Relaxed structures from a DFT study of these cases:
- a P vacancy with added H near the interface of pseudomorphic In0.5Ga0.5As on InP(001)
- a P vacancy near the interface of pseudomorphic In0.5Ga0.5As on InP(001)

They can include metastable forms and reference structures, such as a clean host or a free molecule. Learned potentials proposed many of the starting structures, and made any amorphous part.

A periodic cell (As56Ga24HIn72P39, charge +1, net moment 1 μB), relaxed in r2SCAN:
192
Lattice="11.8138 0 0 0 11.8138 0 0 0 35.5036" pbc="T T T"
As 4.381 1.572 0.764
As 10.288 1.572 0.765
As 1.539 4.338 0.764
As 7.447 4.338 0.764
As 4.381 7.48 0.765
As 10.288 7.478 0.764
As 1.541 10.245 0.764
As 7.446 10.245 0.764
In 0.006 0.001 2.201
In 5.912 0.001 2.202
Ga 2.959 2.955 2.237
Ga 8.866 2.955 2.237
In 0.005 5.907 2.202
In 5.912 5.908 2.201
Ga 2.96 8.862 2.238
Ga 8.866 8.861 2.236
As 1.606 1.462 3.681
As 7.513 1.461 3.682
As 10.215 4.45 3.683
As 4.308 4.451 3.681
As 1.607 7.368 3.681
As 7.513 7.369 3.681
As 4.309 10.358 3.683
As 10.215 10.357 3.681
In 0.003 2.955 5.13
In 5.91 2.956 5.128
In 0.003 8.862 5.128
In 5.91 8.862 5.13
Ga 2.957 0.003 5.157
Ga 8.864 0.003 5.157
Ga 2.956 5.91 5.157
Ga 8.863 5.91 5.157
As 4.32 1.483 6.609
As 10.227 1.481 6.61
As 1.59 4.433 6.61
As 7.496 4.432 6.609
As 4.319 7.389 6.61
As 10.226 7.389 6.608
As 1.59 10.339 6.608
As 7.498 10.339 6.61
In 0.001 0.002 8.079
In 5.908 0.004 8.078
Ga 2.954 2.958 8.063
Ga 8.861 2.958 8.062
In 5.907 5.909 8.079
In 11.812 5.91 8.078
Ga 2.953 8.866 8.062
Ga 8.862 8.864 8.063
As 1.597 1.488 9.537
As 7.503 1.489 9.537
As 4.309 4.429 9.54
As 10.216 4.428 9.538
As 1.592 7.398 9.537
As 7.503 7.394 9.537
As 4.309 10.336 9.537
As 10.218 10.333 9.54
Ga 2.953 0.006 10.988
Ga 8.86 0.006 10.986
In 5.906 2.958 11.006
In 11.811 2.956 11.004
Ga 2.947 5.914 10.985
Ga 8.857 5.911 10.989
In -0.001 8.865 11.011
In 5.906 8.865 11.002
As 4.318 1.466 12.469
As 10.222 1.467 12.466
As 7.494 4.449 12.469
As 1.584 4.452 12.464
As 4.311 7.378 12.461
As 10.219 7.373 12.47
As 1.587 10.363 12.47
As 7.492 10.359 12.463
Ga 2.953 2.965 13.889
Ga 8.857 2.954 13.898
In 5.893 5.911 13.945
Ga 2.955 8.873 13.893
Ga 8.856 8.872 13.891
In 5.912 0.009 13.958
In 11.811 0.011 13.96
In 11.8 5.9 13.958
As 1.59 1.54 15.395
As 7.51 1.514 15.406
As 4.307 4.398 15.394
As 10.199 4.394 15.406
As 1.599 7.419 15.379
As 7.499 7.416 15.381
As 4.307 10.317 15.402
As 10.204 10.316 15.392
Ga 2.965 0.049 16.793
Ga 8.86 0.005 16.83
Ga 2.915 5.886 16.791
Ga 8.833 5.898 16.815
In 5.905 2.956 16.9
In 11.8 2.968 16.924
In 11.78 8.826 16.864
In 5.932 8.877 16.882
As 4.358 1.397 18.339
As 10.272 1.366 18.341
As 7.433 4.532 18.338
As 1.525 4.569 18.338
As 4.388 7.227 18.292
As 10.253 7.264 18.296
As 7.458 10.445 18.341
As 1.481 10.488 18.251
In 3.221 9.128 19.565
In 5.935 0.042 19.933
In 2.942 2.996 19.881
In 8.875 2.969 19.883
In 8.892 8.851 19.866
In 0.004 0.008 19.964
In 5.919 5.908 19.975
In 0.057 6.043 19.976
P 1.482 1.516 21.383
P 7.397 1.511 21.411
P 10.383 4.431 21.359
P 4.347 4.505 21.424
P 7.411 7.408 21.386
P 10.457 10.203 21.4
P 4.453 10.319 21.406
H 1.612 7.411 22.493
In 2.947 0.023 22.85
In 8.882 5.878 22.834
In 8.918 11.77 22.839
In 5.882 2.99 22.889
In 11.806 2.961 22.875
In 5.946 8.841 22.889
In 2.905 5.984 23.009
In 0.117 8.739 22.962
P 4.439 1.467 24.336
P 10.35 1.459 24.331
P 7.402 4.434 24.337
P 10.353 7.329 24.349
P 1.525 10.335 24.349
P 7.413 10.341 24.331
P 1.462 4.417 24.373
P 4.474 7.407 24.392
In 5.932 0.002 25.822
In 2.977 2.942 25.837
In 8.87 2.938 25.818
In 8.887 8.861 25.818
In 0.01 11.808 25.824
In 0.001 5.884 25.875
In 5.946 5.892 25.85
In 2.989 8.88 25.87
P 1.49 1.467 27.294
P 7.397 1.473 27.297
P 4.447 4.427 27.3
P 10.335 4.406 27.313
P 1.493 7.383 27.302
P 7.416 7.385 27.298
P 10.357 10.332 27.294
P 4.467 10.355 27.316
In 2.971 0.005 28.794
In 0.014 2.94 28.788
In 5.922 2.949 28.786
In 2.969 5.905 28.789
In 8.875 5.902 28.796
In 0.017 8.857 28.787
In 5.934 8.859 28.788
In 8.876 11.81 28.783
P 1.495 4.418 30.249
P 4.443 7.392 30.249
P 4.439 1.489 30.258
P 10.343 1.477 30.255
P 7.399 4.42 30.256
P 10.347 7.391 30.255
P 1.497 10.329 30.252
P 7.409 10.329 30.256
In 5.921 -0.001 31.716
In 0.014 5.904 31.715
In 5.918 5.906 31.718
In 0.013 11.81 31.719
In 2.965 2.956 31.76
In 8.873 2.951 31.757
In 2.968 8.859 31.755
In 8.876 8.859 31.761
P 1.481 1.454 33.208
P 7.389 1.453 33.208
P 4.446 4.456 33.21
P 10.354 4.454 33.206
P 1.483 7.36 33.205
P 7.388 7.36 33.208
P 4.447 10.361 33.206
P 10.355 10.36 33.211
In 2.963 0 34.717
In 8.87 0 34.718
In 0.009 2.953 34.663
In 5.916 2.953 34.664
In 2.962 5.908 34.719
In 8.87 5.906 34.717
In 0.012 8.858 34.664
In 5.916 8.86 34.663

A periodic cell (As56Ga24HIn72P39, charge +1, net moment 1 μB), relaxed in r2SCAN:
192
Lattice="11.8138 0 0 0 11.8138 0 0 0 35.5036" pbc="T T T"
As 4.382 1.575 0.762
As 10.287 1.573 0.763
As 1.54 4.341 0.763
As 7.446 4.34 0.762
As 4.38 7.48 0.763
As 10.29 7.482 0.761
As 1.539 10.247 0.762
As 7.447 10.249 0.763
In 0.005 0.003 2.204
In 5.912 0.004 2.204
Ga 2.958 2.958 2.239
Ga 8.864 2.958 2.239
In 0.005 5.911 2.204
In 5.911 5.91 2.204
Ga 2.958 8.864 2.238
Ga 8.866 8.865 2.238
As 1.604 1.466 3.684
As 7.511 1.466 3.684
As 4.306 4.455 3.686
As 10.213 4.454 3.684
As 1.604 7.373 3.684
As 7.511 7.373 3.684
As 4.306 10.361 3.684
As 10.213 10.361 3.685
In -0.001 2.96 5.136
In 5.907 2.959 5.136
In 0 8.866 5.136
In 5.905 8.866 5.137
Ga 2.953 0.007 5.163
Ga 8.86 0.007 5.164
Ga 2.953 5.915 5.164
Ga 8.86 5.914 5.162
As 4.315 1.487 6.616
As 10.221 1.488 6.618
As 1.584 4.439 6.617
As 7.492 4.438 6.616
As 4.313 7.395 6.619
As 10.222 7.394 6.617
As 1.585 10.346 6.616
As 7.491 10.346 6.617
In 5.902 0.01 8.091
In 11.809 0.009 8.089
Ga 2.949 2.963 8.072
Ga 8.854 2.964 8.074
In 5.902 5.915 8.089
In 11.808 5.917 8.092
Ga 2.945 8.872 8.076
Ga 8.854 8.87 8.072
As 1.589 1.496 9.548
As 4.303 4.434 9.548
As 7.495 7.402 9.548
As 10.208 10.342 9.548
As 7.494 1.497 9.552
As 10.208 4.436 9.552
As 1.584 7.407 9.555
As 4.301 10.345 9.551
Ga 2.943 0.016 11.005
Ga 8.852 0.012 11.002
In 5.896 2.966 11.024
In 11.805 2.965 11.018
Ga 2.945 5.92 11
Ga 8.849 5.921 11.005
In 5.897 8.872 11.017
In 11.795 8.874 11.028
As 4.303 1.481 12.49
As 10.216 1.474 12.481
As 1.576 4.463 12.478
As 7.481 4.462 12.486
As 4.309 7.381 12.48
As 10.199 7.386 12.492
As 1.576 10.369 12.483
As 7.482 10.365 12.479
Ga 2.938 2.982 13.918
Ga 8.85 2.968 13.907
Ga 2.94 8.871 13.906
Ga 8.827 8.876 13.928
In 5.896 0.012 13.97
In 11.805 0.019 13.979
In 5.896 5.926 13.982
In 11.802 5.925 13.969
As 1.587 1.542 15.42
As 7.496 1.525 15.403
As 4.284 4.432 15.428
As 10.196 4.421 15.405
As 1.592 7.429 15.411
As 4.29 10.314 15.405
As 10.202 10.313 15.409
As 7.469 7.44 15.45
Ga 2.954 0.024 16.813
Ga 8.845 0.008 16.816
Ga 8.854 5.923 16.839
In 5.894 2.973 16.894
In 11.794 2.997 16.916
Ga 2.923 5.931 16.862
In 11.793 8.857 16.905
In 5.833 8.867 16.957
As 4.366 1.384 18.316
As 10.242 1.406 18.305
As 7.421 4.559 18.322
As 7.438 10.441 18.314
As 1.512 10.476 18.296
As 1.519 4.574 18.374
As 4.247 7.326 18.442
As 10.303 7.26 18.356
In 8.858 8.854 19.84
In 5.922 0.019 19.913
In 11.798 0.048 19.892
In 2.926 2.936 19.855
In 8.83 2.966 19.859
In 5.909 5.956 19.931
In 2.889 9.022 19.968
In 0.014 5.935 20.07
P 4.476 4.363 21.341
H 1.598 8.496 21.328
P 10.358 10.314 21.323
P 1.483 1.484 21.383
P 7.402 1.482 21.38
P 10.32 4.362 21.397
P 7.409 7.406 21.385
P 4.485 10.357 21.415
In 0.11 8.899 22.726
In 8.89 5.899 22.842
In 8.887 11.791 22.841
In 2.992 0.027 22.862
In 5.964 2.929 22.897
In 11.8 2.908 22.864
In 5.949 8.861 22.867
In 3.171 5.628 23.06
P 10.456 7.387 24.227
P 10.342 1.443 24.344
P 7.416 4.445 24.342
P 4.439 7.389 24.329
P 1.523 10.322 24.303
P 7.419 10.329 24.336
P 4.461 1.479 24.356
P 1.452 4.378 24.37
In 8.88 2.946 25.823
In 0.018 5.931 25.825
In 5.942 5.899 25.837
In 8.945 8.849 25.762
In 2.957 8.857 25.836
In 0.016 11.781 25.804
In 5.942 11.803 25.826
In 2.985 2.92 25.864
P 1.485 1.442 27.29
P 7.406 1.472 27.294
P 4.452 4.434 27.298
P 10.363 4.433 27.277
P 1.497 7.378 27.304
P 7.441 7.392 27.254
P 4.457 10.327 27.283
P 10.367 10.319 27.286
In 0.019 2.948 28.767
In 5.93 2.947 28.781
In 2.976 5.904 28.793
In 8.882 5.902 28.771
In 0.019 8.854 28.788
In 5.948 8.854 28.758
In 2.978 11.797 28.783
In 8.885 11.805 28.772
P 4.441 1.481 30.243
P 10.351 1.482 30.238
P 1.498 4.414 30.243
P 7.409 4.423 30.241
P 4.458 7.395 30.236
P 10.345 7.386 30.246
P 7.411 10.325 30.24
P 1.502 10.323 30.251
In 0.017 0 31.71
In 8.878 2.95 31.747
In 0.015 5.9 31.71
In 5.926 5.905 31.71
In 5.925 11.809 31.707
In 2.969 2.948 31.752
In 2.979 8.856 31.75
In 8.876 8.857 31.753
P 1.484 1.454 33.204
P 7.392 1.454 33.198
P 4.45 4.454 33.199
P 10.355 4.452 33.203
P 1.487 7.358 33.197
P 7.391 7.361 33.204
P 4.452 10.362 33.203
P 10.357 10.362 33.2
In 2.966 0 34.716
In 8.872 0.001 34.714
In 0.011 2.953 34.663
In 5.918 2.953 34.659
In 2.965 5.906 34.714
In 8.872 5.906 34.716
In 0.014 8.859 34.657
In 5.919 8.86 34.664

A periodic cell (As56Ga24HIn72P39, charge -1, net moment 1 μB), relaxed in r2SCAN:
192
Lattice="11.8138 0 0 0 11.8138 0 0 0 35.5036" pbc="T T T"
As 4.387 1.579 0.758
As 10.292 1.576 0.759
As 1.546 4.346 0.756
As 7.451 4.344 0.758
As 4.386 7.484 0.759
As 10.296 7.485 0.755
As 1.545 10.251 0.758
As 7.453 10.253 0.757
In 0.006 0.002 2.2
In 5.913 0.003 2.2
Ga 2.96 2.96 2.234
Ga 8.866 2.958 2.235
In 0.006 5.911 2.199
In 5.912 5.909 2.2
Ga 2.96 8.865 2.235
Ga 8.868 8.866 2.234
As 1.602 1.468 3.685
As 7.509 1.467 3.686
As 4.304 4.456 3.688
As 10.212 4.455 3.685
As 1.602 7.375 3.686
As 7.508 7.375 3.684
As 4.305 10.362 3.686
As 10.212 10.362 3.688
In 5.901 2.957 5.143
In 11.807 2.958 5.144
In 5.9 8.863 5.144
In 11.808 8.864 5.144
Ga 2.947 0.007 5.168
Ga 8.854 0.006 5.17
Ga 2.947 5.914 5.171
Ga 8.854 5.913 5.167
As 4.306 1.485 6.624
As 10.213 1.486 6.627
As 1.574 4.44 6.625
As 7.483 4.439 6.623
As 4.304 7.394 6.629
As 10.212 7.392 6.623
As 1.576 10.347 6.623
As 7.482 10.346 6.624
In 5.887 0.004 8.109
In 11.796 0.005 8.108
Ga 2.936 2.96 8.087
Ga 8.841 2.961 8.091
In 5.889 5.91 8.108
In 11.792 5.913 8.109
Ga 2.932 8.87 8.094
Ga 8.842 8.866 8.087
As 1.574 1.496 9.562
As 7.476 1.496 9.565
As 4.286 4.429 9.562
As 10.191 4.432 9.567
As 1.562 7.407 9.566
As 7.479 7.402 9.562
As 4.286 10.341 9.569
As 10.193 10.336 9.561
Ga 2.923 0.012 11.035
Ga 8.83 0.004 11.025
In 11.787 2.961 11.048
Ga 2.918 5.914 11.02
Ga 8.827 5.915 11.033
In 5.878 8.864 11.049
In 5.872 2.956 11.055
In 11.774 8.871 11.062
As 4.278 1.475 12.518
As 10.194 1.464 12.494
As 1.556 4.458 12.502
As 7.453 4.46 12.505
As 4.274 7.374 12.491
As 10.177 7.378 12.515
As 1.552 10.369 12.508
As 7.46 10.363 12.502
Ga 8.825 2.956 13.931
Ga 2.913 8.864 13.947
In 11.777 0.018 14.021
Ga 2.906 2.969 13.97
In 5.841 5.909 14.01
In 11.785 5.924 14.01
Ga 8.797 8.863 13.966
In 5.863 11.81 14.014
As 7.467 1.52 15.421
As 10.172 4.407 15.414
As 1.568 7.428 15.448
As 4.255 10.305 15.441
As 10.185 10.296 15.434
As 1.558 1.524 15.467
As 4.239 4.427 15.474
As 7.392 7.443 15.453
Ga 8.779 5.91 16.806
Ga 8.822 11.81 16.839
In 5.855 2.953 16.936
Ga 2.915 5.963 16.948
Ga 2.886 11.777 16.902
In 11.78 3.006 16.963
In 5.763 8.845 17.035
In 11.809 8.892 16.977
As 4.318 1.371 18.346
As 10.236 1.38 18.312
As 7.405 4.539 18.325
As 10.192 7.272 18.268
As 7.404 10.439 18.324
As 1.491 4.584 18.435
As 1.594 10.346 18.448
As 4.173 7.366 18.548
In 0.002 0.006 19.889
In 8.773 2.896 19.872
In 2.946 2.962 19.933
In 5.872 5.928 19.935
In 8.834 8.861 19.867
In 5.864 11.794 19.946
In 11.569 5.841 19.961
In 2.658 8.733 20.46
H 0.137 7.09 21.198
P 10.367 10.297 21.327
P 7.36 1.443 21.4
P 1.48 1.467 21.396
P 10.242 4.273 21.411
P 4.469 4.394 21.398
P 7.389 7.397 21.39
P 4.468 10.308 21.437
In 0.303 8.778 22.478
In 2.942 6.092 22.66
In 8.912 5.924 22.847
In 8.918 11.787 22.831
In 3.004 0.002 22.878
In 0.044 2.95 22.888
In 5.947 2.96 22.896
In 5.954 8.87 22.915
P 1.559 4.497 24.248
P 10.521 7.432 24.166
P 10.377 1.451 24.335
P 7.439 4.446 24.344
P 4.475 7.361 24.342
P 1.51 10.284 24.277
P 4.47 1.485 24.359
P 7.461 10.342 24.351
In 0.055 5.922 25.731
In 9.007 8.838 25.72
In 8.912 2.95 25.801
In 2.98 3 25.772
In 5.956 5.912 25.814
In 3.002 8.859 25.781
In 0.058 11.771 25.771
In 5.959 11.811 25.81
P 1.52 1.477 27.247
P 7.484 7.398 27.24
P 7.428 1.482 27.289
P 4.468 4.439 27.287
P 10.401 4.449 27.25
P 1.515 7.381 27.266
P 4.475 10.335 27.279
P 10.395 10.326 27.278
In 2.994 0.009 28.738
In 0.045 2.953 28.725
In 8.917 5.908 28.738
In 0.052 8.851 28.75
In 5.979 8.857 28.72
In 8.907 11.806 28.745
In 5.941 2.957 28.753
In 2.987 5.917 28.751
P 4.458 1.488 30.236
P 10.373 1.491 30.222
P 1.516 4.422 30.229
P 7.432 4.432 30.225
P 4.478 7.402 30.217
P 10.373 7.392 30.238
P 1.524 10.337 30.229
P 7.43 10.33 30.232
In 0.034 0.003 31.682
In 2.982 2.956 31.728
In 8.894 2.955 31.72
In 0.034 5.903 31.69
In 5.942 5.91 31.682
In 2.998 8.865 31.717
In 8.895 8.859 31.729
In 5.939 11.812 31.685
P 1.495 1.459 33.194
P 7.405 1.46 33.188
P 4.465 4.461 33.19
P 10.368 4.456 33.195
P 1.504 7.368 33.185
P 7.404 7.365 33.194
P 4.465 10.366 33.196
P 10.372 10.368 33.191
In 0.019 2.954 34.649
In 5.928 2.955 34.644
In 0.025 8.861 34.642
In 5.928 8.861 34.649
In 2.974 0.003 34.7
In 8.881 0.003 34.697
In 2.976 5.911 34.697
In 8.88 5.908 34.7

A periodic cell (As56Ga24HIn72P39, charge +2), relaxed in HSE06:
192
Lattice="11.8138 0 0 0 11.8138 0 0 0 35.5036" pbc="T T T"
As 4.378 1.56 0.748
As 10.284 1.559 0.748
As 1.532 4.336 0.749
As 7.439 4.336 0.747
As 4.378 7.465 0.748
As 10.285 7.466 0.748
As 1.532 10.241 0.746
As 7.439 10.243 0.749
In 5.912 -0.001 2.192
Ga 2.958 2.952 2.224
Ga 8.864 2.952 2.223
In 0.005 5.906 2.192
In 5.912 5.905 2.192
Ga 2.957 8.859 2.223
Ga 8.865 8.859 2.224
In 0.005 11.812 2.191
As 1.599 1.464 3.673
As 7.506 1.463 3.672
As 10.218 4.45 3.672
As 4.311 4.45 3.673
As 1.599 7.37 3.672
As 7.506 7.37 3.673
As 4.311 10.357 3.672
As 10.218 10.357 3.672
Ga 2.958 0.008 5.148
Ga 8.864 0.008 5.149
In 0.005 2.962 5.123
In 5.911 2.961 5.122
Ga 2.957 5.915 5.15
Ga 8.865 5.914 5.149
In 0.005 8.868 5.122
In 5.911 8.868 5.122
As 4.324 1.491 6.607
As 10.23 1.491 6.607
As 1.585 4.442 6.609
As 7.493 4.44 6.606
As 4.324 7.398 6.607
As 10.231 7.398 6.606
As 1.586 10.348 6.605
As 7.492 10.348 6.607
In 0.005 0.016 8.073
In 5.911 0.017 8.076
Ga 2.958 2.97 8.06
Ga 8.863 2.97 8.06
In 0.003 5.926 8.078
In 5.911 5.923 8.072
Ga 2.957 8.879 8.06
Ga 8.864 8.877 8.06
As 1.594 1.503 9.54
As 7.5 1.504 9.544
As 4.318 4.445 9.542
As 10.221 4.446 9.543
As 1.593 7.416 9.544
As 7.5 7.408 9.54
As 4.315 10.354 9.544
As 10.223 10.353 9.541
Ga 2.957 0.029 10.992
Ga 8.866 0.025 10.991
In 0.003 2.976 11.002
In 5.912 2.98 11.009
Ga 2.957 5.934 10.986
Ga 8.86 5.93 10.992
In 0.005 8.893 11.009
In 5.913 8.884 11.001
As 4.322 1.496 12.481
As 10.231 1.495 12.479
As 1.586 4.473 12.468
As 7.492 4.471 12.486
As 4.326 7.4 12.474
As 10.231 7.399 12.473
As 1.581 10.394 12.485
As 7.494 10.376 12.473
Ga 2.956 2.998 13.9
Ga 8.866 2.982 13.91
In 11.81 5.929 13.949
Ga 2.959 8.898 13.89
Ga 8.869 8.895 13.897
In 5.917 0.034 13.953
In 0.005 0.054 13.976
In 5.902 5.936 13.964
As 7.507 1.538 15.412
As 1.585 1.596 15.43
As 4.301 4.436 15.427
As 10.225 4.433 15.422
As 1.601 7.441 15.391
As 7.522 7.433 15.405
As 4.307 10.346 15.402
As 10.219 10.345 15.409
Ga 8.868 0.038 16.83
Ga 2.966 0.08 16.791
Ga 2.92 5.939 16.827
Ga 8.862 5.92 16.841
In 5.909 2.983 16.897
In 5.932 8.899 16.86
In 11.808 8.866 16.864
In 0.009 3.048 16.967
As 4.362 1.424 18.34
As 10.289 1.412 18.34
As 7.45 4.543 18.343
As 4.411 7.263 18.323
As 10.267 7.339 18.338
As 1.494 10.514 18.273
As 7.431 10.479 18.322
As 1.533 4.66 18.455
In 3.296 9.214 19.544
In 5.939 0.074 19.932
In 2.924 2.964 19.893
In 8.879 2.981 19.885
In 8.827 8.898 19.858
In 11.807 0.038 19.954
In 5.959 5.93 19.969
In 11.72 6.014 20.039
P 1.483 1.497 21.403
P 7.428 1.505 21.402
P 4.486 4.371 21.373
P 10.348 4.412 21.437
H 0.537 7.39 21.405
P 7.425 7.405 21.404
P 10.337 10.312 21.357
P 4.488 10.35 21.42
In 11.692 8.769 22.827
In 5.939 2.888 22.921
In 11.81 2.917 22.895
In 8.835 5.862 22.896
In 5.957 8.839 22.882
In 2.931 11.797 22.864
In 8.873 11.793 22.874
In 3.269 5.57 23.188
P 1.47 10.21 24.239
P 4.418 1.429 24.35
P 10.345 1.44 24.352
P 1.453 4.382 24.398
P 7.378 4.396 24.374
P 10.324 7.316 24.363
P 4.469 7.394 24.378
P 7.397 10.328 24.351
In 8.864 8.846 25.841
In 0.007 11.726 25.783
In 5.909 11.786 25.846
In 2.965 2.88 25.885
In 8.87 2.915 25.85
In 0.002 5.898 25.887
In 5.942 5.872 25.89
In 2.927 8.836 25.851
P 1.461 1.395 27.279
P 7.384 1.447 27.301
P 4.43 4.4 27.307
P 10.342 4.396 27.306
P 1.484 7.361 27.323
P 7.404 7.368 27.313
P 4.426 10.305 27.288
P 10.35 10.306 27.293
In 0.005 2.905 28.778
In 5.916 2.924 28.795
In 2.961 5.876 28.808
In 8.873 5.877 28.803
In 0.001 8.841 28.804
In 5.905 8.838 28.79
In 2.959 11.777 28.796
In 8.868 11.788 28.786
P 4.426 1.458 30.244
P 10.334 1.456 30.247
P 1.481 4.384 30.239
P 7.391 4.4 30.25
P 7.392 10.308 30.241
P 4.43 7.368 30.251
P 10.337 7.368 30.254
P 1.485 10.306 30.256
In 0.007 5.879 31.713
In 5.914 5.888 31.719
In 0.004 11.795 31.72
In 5.913 11.794 31.712
In 2.958 2.93 31.753
In 8.867 2.932 31.753
In 2.959 8.839 31.759
In 8.861 8.842 31.754
P 1.474 1.44 33.198
P 7.38 1.439 33.194
P 4.437 4.434 33.194
P 10.345 4.434 33.196
P 1.474 7.341 33.194
P 7.381 7.348 33.198
P 4.44 10.344 33.195
P 10.343 10.342 33.196
In 0.005 2.942 34.656
In 5.912 2.942 34.654
In 2.96 5.894 34.704
In 8.867 5.896 34.704
In 0.005 8.846 34.652
In 5.912 8.85 34.656
In 2.96 11.802 34.704
In 8.865 11.803 34.704

A periodic cell (As56Ga24HIn72P39, charge +2), relaxed in HSE06:
192
Lattice="11.8138 0 0 0 11.8138 0 0 0 35.5036" pbc="T T T"
As 4.376 1.565 0.751
As 10.282 1.565 0.751
As 1.53 4.341 0.751
As 7.437 4.341 0.751
As 4.376 7.471 0.751
As 10.283 7.471 0.751
As 1.53 10.247 0.75
As 7.437 10.248 0.751
In 0 0 2.191
In 5.907 0 2.192
Ga 2.953 2.954 2.224
Ga 8.86 2.954 2.224
In 0 5.907 2.192
In 5.907 5.907 2.191
Ga 2.953 8.861 2.224
Ga 8.86 8.861 2.224
As 1.596 1.462 3.672
As 7.503 1.462 3.672
As 4.308 4.449 3.672
As 10.215 4.449 3.672
As 1.596 7.369 3.672
As 7.503 7.369 3.672
As 4.308 10.356 3.672
As 10.215 10.356 3.672
Ga 2.952 0.004 5.146
Ga 8.859 0.003 5.147
In -0.001 2.956 5.119
In 5.906 2.957 5.119
Ga 2.952 5.911 5.146
Ga 8.859 5.91 5.146
In -0.001 8.863 5.118
In 5.906 8.864 5.119
As 4.32 1.484 6.603
As 10.227 1.484 6.604
As 1.582 4.434 6.604
As 7.489 4.433 6.603
As 4.32 7.391 6.604
As 10.227 7.391 6.603
As 1.582 10.34 6.603
As 7.489 10.34 6.604
In 5.905 0.006 8.068
In 11.812 0.005 8.068
Ga 2.952 2.96 8.054
Ga 8.858 2.959 8.055
In 5.904 5.912 8.067
In 11.81 5.912 8.068
Ga 2.952 8.869 8.054
Ga 8.859 8.866 8.054
As 1.589 1.489 9.534
As 7.496 1.489 9.536
As 4.313 4.432 9.537
As 10.217 4.432 9.537
As 1.587 7.399 9.534
As 7.496 7.395 9.534
As 4.312 10.341 9.537
As 10.219 10.339 9.537
Ga 2.952 0.013 10.982
Ga 8.858 0.009 10.984
In 5.906 2.961 10.999
In 11.81 2.958 10.994
Ga 2.949 5.918 10.976
Ga 8.854 5.914 10.983
In 5.908 8.87 10.993
In 11.811 8.869 10.998
As 4.32 1.474 12.474
As 10.224 1.475 12.471
As 7.489 4.449 12.474
As 1.58 4.454 12.461
As 4.319 7.382 12.461
As 10.221 7.382 12.468
As 1.58 10.366 12.469
As 7.488 10.36 12.47
Ga 2.951 2.975 13.886
Ga 8.855 2.958 13.902
In 5.893 5.912 13.94
In 11.797 5.904 13.938
Ga 2.962 8.883 13.881
Ga 8.858 8.875 13.894
In 5.908 0.012 13.953
In 11.805 0.01 13.95
As 1.592 1.532 15.393
As 7.502 1.513 15.412
As 4.306 4.41 15.411
As 10.212 4.409 15.414
As 1.594 7.422 15.369
As 7.492 7.417 15.391
As 4.308 10.32 15.408
As 10.209 10.322 15.409
Ga 2.964 0.045 16.801
Ga 8.856 0.011 16.838
Ga 2.936 5.936 16.786
Ga 8.827 5.903 16.811
In 5.906 2.961 16.897
In 11.807 2.952 16.898
In 0.012 8.858 16.852
In 5.923 8.876 16.884
As 4.37 1.392 18.341
As 10.272 1.388 18.347
As 1.589 4.529 18.346
As 7.439 4.528 18.344
As 4.381 7.251 18.335
As 10.225 7.353 18.297
As 7.443 10.441 18.344
As 1.483 10.496 18.29
In 3.24 9.169 19.606
In 11.526 5.646 19.693
In 5.929 0.032 19.943
In 2.945 2.915 19.921
In 8.828 2.93 19.897
In 8.848 8.897 19.925
In 11.781 0.01 19.973
In 5.945 5.918 19.969
P 1.473 1.476 21.41
P 7.397 1.478 21.426
P 4.457 4.388 21.384
P 7.402 7.403 21.41
P 4.463 10.341 21.442
P 10.375 10.282 21.422
P 10.31 4.377 21.454
H 1.073 7.704 21.78
In 0.063 8.77 22.846
In 0.01 2.908 22.909
In 5.934 2.921 22.931
In 8.854 5.92 22.914
In 5.946 8.846 22.903
In 2.934 11.811 22.906
In 8.888 11.781 22.89
In 3.209 5.638 23.164
P 10.359 7.38 24.347
P 1.471 10.296 24.331
P 4.425 1.461 24.365
P 10.334 1.459 24.365
P 1.44 4.403 24.401
P 7.389 4.429 24.369
P 4.451 7.411 24.393
P 7.391 10.337 24.363
In 8.878 8.859 25.84
In 11.812 11.779 25.833
In 2.961 2.911 25.892
In 8.864 2.942 25.858
In 5.938 5.894 25.89
In 11.794 5.927 25.883
In 2.927 8.873 25.878
In 5.911 11.805 25.857
P 1.464 1.44 27.31
P 7.385 1.468 27.31
P 4.432 4.423 27.314
P 10.339 4.419 27.314
P 1.479 7.376 27.326
P 7.405 7.388 27.313
P 4.435 10.33 27.311
P 10.342 10.327 27.311
In 0.002 2.939 28.798
In 5.913 2.943 28.802
In 2.958 5.897 28.812
In 8.867 5.897 28.808
In 5.912 8.854 28.8
In 11.812 8.857 28.808
In 2.958 11.801 28.808
In 8.863 11.806 28.799
P 4.426 1.478 30.256
P 10.332 1.476 30.256
P 1.482 4.41 30.255
P 7.39 4.417 30.257
P 4.431 7.386 30.256
P 10.334 7.385 30.261
P 1.483 10.322 30.262
P 7.392 10.324 30.255
In 0.003 5.898 31.722
In 5.91 5.901 31.724
In 0.001 11.809 31.724
In 5.91 11.808 31.721
In 2.956 2.946 31.761
In 8.863 2.947 31.759
In 2.957 8.854 31.761
In 8.861 8.856 31.761
P 1.472 1.451 33.203
P 7.379 1.451 33.201
P 4.436 4.447 33.202
P 10.343 4.447 33.202
P 1.473 7.356 33.201
P 7.379 7.358 33.203
P 4.437 10.355 33.202
P 10.343 10.355 33.203
In 0.001 2.95 34.658
In 5.908 2.95 34.657
In 2.955 5.903 34.708
In 8.862 5.904 34.707
In 0.002 8.856 34.657
In 5.908 8.858 34.658
In 2.955 11.811 34.707
In 8.861 11.811 34.707
